DFT results

* Mg5CdO6 in #65: DFT (PBEsol) enthalpy of formation -2.5 eV per atom
* Ca2WMoO8 in #5: DFT (r2SCAN) (remark: doubtful: it includes the strain energy of another functional's geometry) enthalpy of formation -2.8 eV per atom
* P2MoO8 in #58: DFT (PBE) enthalpy of formation -1.9 eV per atom
* GaBNP in P3m1: DFT (r2SCAN) enthalpy of formation -0.5 eV per atom
* HfNbTi2O8 in P-4m2: DFT (PBE) enthalpy of formation -2.9 eV per atom
* GeC in R3m: r2SCAN+rVV10 enthalpy of formation 0.3 eV per atom
* In5Ga2PAs6 in R3m: DFT (r2SCAN) (remark: doubtful: it includes the strain energy of another functional's geometry) enthalpy of formation -0.4 eV per atom
* WTi2Se6 in #12: SCAN (remark: doubtful: it includes the strain energy of another functional's geometry) enthalpy of formation -0.9 eV per atom
* Li3Te4SbO12 in #1: DFT (PBEsol) (remark: doubtful: it includes the strain energy of another functional's geometry) enthalpy of formation -1.4 eV per atom
* Ni2CuIn in #216: DFT-LDA enthalpy of formation 0.0 eV per atom
* MnP-type NiSi: DFT (PBEsol) enthalpy of formation -0.6 eV per atom; vs measured: formation enthalpy = -89.6 kJ/mol (298 K)
* SnSi2 in #225: LAK enthalpy of formation 1.1 eV per atom
* Tb2Mn12B7 in #6: DFT (PBE) enthalpy of formation -0.2 eV per atom
* WRhCd2 in Fm-3m: MACE-MPA-0 (machine-learned potential) enthalpy of formation 0.7 eV per atom
* Pt2Pd2GeSi3 in #6: MACE-MPA-0 (machine-learned potential) enthalpy of formation -0.6 eV per atom
* InY3Al2N6 in P3m1: PET-OMAD-S (machine-learned potential) enthalpy of formation -1.1 eV per atom
* Ti3ZrSi8 in #8: PET-MAD-S 1.6 (machine-learned potential) enthalpy of formation -0.6 eV per atom
* In3PAs2 in #156: DFT (PBEsol) enthalpy of formation -0.2 eV per atom
* Bi2O5 in Cmmm: DFT (PBE) (remark: doubtful: it includes the strain energy of another functional's geometry) enthalpy of formation -0.5 eV per atom
* WMoS6 in P4/mmm: PET-MAD-S 1.6 (machine-learned potential) enthalpy of formation -0.1 eV per atom
* PbZn2S2Se in #156: PET-MAD-S 1.6 (machine-learned potential) enthalpy of formation -0.7 eV per atom
* AgLiTa2O6 in #65: DFT (PBE) enthalpy of formation -2.3 eV per atom
* TaNbMoP3 in #174: DFT-LDA enthalpy of formation -1.0 eV per atom
* sulvanite-type Cu3NbS4: DFT (PBEsol) enthalpy of formation -0.6 eV per atom